Computed values

A Zn atom (neighbours O at 1.95, 2.01, 2.04 and 2.47 Å; H at 1.70 Å; nearest metal Zn at 3.01 Å; 1.7 Å from the defect) at an O vacancy holding one H (charge +1; as H on metal; the missing O was bonded to 2 In and 2 Zn; nearest metals Zn at 1.7 Å, Zn at 2.0 Å, In at 2.1 Å, In at 3.0 Å and In at 3.5 Å) in amorphous InGaZnO4 (cooled at 270 K/ps) was studied in LAK on r2SCAN geometries (remark: such values missed their lab check; a learned potential made the glass), where its ⁶⁷Zn NQCC (C_Q) equals 11.4 MHz and its quadrupolar asymmetry parameter η_Q equals 0.75.